Task: estimate the DFT-LDA result for Ba2ZrSnO6 [P4/mmm] (-1.2% biaxial strain in the (001) plane).
Answer: electron effective mass m* 0.31 mₑ

Q: What does GGA-PBE give for Zn2HfSnO6 [R3] (-1.5% uniaxial strain along [0001])?
A: The electron effective mass m* is 0.28 mₑ.

Q: What does r²SCAN give for MgLaScO4 [I4mm, no. 107]?
A: The electron effective mass m* is 0.65 mₑ.

Q: What does GGA-PBE give for Cd2B2O5 [P-1, no. 2] (+1.5% biaxial strain in the (010) plane)?
A: The electron effective mass m* is 0.43 mₑ.

Task: estimate the GGA-PBEsol result for Ba4Hf2ZrTiO12 [I4mm, no. 107] (-1% uniaxial strain along [100]).
Answer: electron effective mass m* 0.67 mₑ

Q: What does revTPSS give for Sn3Si3N8 [Pm, no. 6] (-1.2% biaxial strain in the (010) plane)?
A: The electron effective mass m* is 0.29 mₑ.

Q: What does rev-vdW-DF2 give for Mo4SeTe7 [Pm] (remark: doubtful)?
A: The electron effective mass m* is 0.53 mₑ.

Q: What does GGA-PBEsol give for KLaZr2O6 [P4/mmm, no. 123]?
A: The electron effective mass m* is 0.56 mₑ.

Task: estimate the GGA-PBEsol result for Mg2TiSiO6 [R3, no. 146] (+2.4% uniaxial strain along [11-20], other dimensions held) (remark: doubtful).
Answer: electron effective mass m* 5.00 mₑ

Task: estimate the GGA-PBEsol result for KH2PO3Te [Cm] (+2.4% uniaxial strain along [010]).
Answer: electron effective mass m* 0.59 mₑ

Task: estimate the GFN1-xTB (tight binding) result for β-Si3N4 [P63/m, no. 176] (+1.5% uniaxial strain along [0001]).
Answer: electron effective mass m* 1.34 mₑ
In the lab, Si3N4 (amorphous) shows an electron mass of 0.5 m_e (film, approximate value).

Task: estimate the rev-vdW-DF2 result for WMoSe2Te2 [P3m1, no. 156] (+1.5% uniaxial strain along [11-20], other dimensions held) (remark: doubtful).
Answer: electron effective mass m* 0.57 mₑ

Task: estimate the GGA-PBEsol result for Ag3VO4 [P-1, no. 2] (+3% biaxial strain in the (001) plane) (remark: doubtful: it relaxed to a cell whose proportions differ from the given one's by over 8%).
Answer: electron effective mass m* 1.29 mₑ

Task: estimate the GGA-PBE result for NaLaSn2O6 [I-42m, no. 121].
Answer: electron effective mass m* 0.30 mₑ

Q: What does GGA-PBE give for Cs5RbBr6 [P2/m] (-2.4% uniaxial strain along [100])?
A: The electron effective mass m* is 0.33 mₑ.

Q: What does r²SCAN give for KYHf2O6 [Fm-3m, no. 225] (on the lattice of KLaHf2O6)?
A: The electron effective mass m* is 0.57 mₑ.

Q: What does GFN1-xTB (tight binding) give for ZrSi4C5 [P3m1, no. 156]?
A: The electron effective mass m* is 5.55 mₑ.

Q: What does r²SCAN give for CaSrSn2O6 [Fm-3m]?
A: The electron effective mass m* is 0.24 mₑ.

Task: estimate the GGA-PBE result for Li2NiZrO4 [C2/m, no. 12] (-1.6% uniaxial strain along [010]).
Answer: electron effective mass m* 2.42 mₑ

Q: What does GGA-PBE give for Be3CdS2Se2 [R3m, no. 160]?
A: The electron effective mass m* is 0.37 mₑ.

Q: What does GGA-PBE give for Zn7Se2Te5 [R3m, no. 160] (-2.4% biaxial strain in the (0001) plane)?
A: The electron effective mass m* is 0.09 mₑ.

Q: What does GGA-PBE give for Ge2SbScSe5 [P3m1, no. 156] (remark: doubtful)?
A: The electron effective mass m* is 0.58 mₑ.

Task: estimate the r²SCAN+D4 result for high quartz (SiO2) (+1% biaxial strain in the (11-20) plane).
Answer: electron effective mass m* 0.52 mₑ
Experimentally, SiO2 (amorphous) has an electron mass of 0.5 m_e (film, tunnelling effective mass, thermally grown thin oxide, Fowler-Nordheim tunnelling).

Task: estimate the GGA-PBEsol result for BaZnCO3F2 [P63/m, no. 176] (-3% biaxial strain in the (10-10) plane).
Answer: electron effective mass m* 0.54 mₑ

Task: estimate the GLLB-SC result for an atomically thin sheet of GeO.
Answer: electron effective mass m* 0.66 mₑ

Q: What does GGA-PBEsol give for LaLuAl2O6 [Imm2] (-0.5% biaxial strain in the (100) plane)?
A: The electron effective mass m* is 0.83 mₑ.

Q: What does revPBE give for In2GaAlO6 [R3, no. 146]?
A: The electron effective mass m* is 0.24 mₑ.

Q: What does GGA-PBE give for Hf3Si3N8 [C2, no. 5]?
A: The electron effective mass m* is 0.70 mₑ.

Task: estimate the GGA-PBE result for perovskite SrSnO3 [Pnma, no. 62] (+2% uniaxial strain along [010]).
Answer: electron effective mass m* 0.41 mₑ

Q: What does LAK give for ZnHf2O5 [Cmcm, no. 63]?
A: The electron effective mass m* is 0.47 mₑ.

Task: estimate the GGA-PBEsol result for Ca3AsPO8 [R3m, no. 160] (+2% uniaxial strain along [11-20]).
Answer: electron effective mass m* 0.51 mₑ

Task: estimate the r²SCAN result for Hf2Si2SO7 [Cm, no. 8].
Answer: electron effective mass m* 1.59 mₑ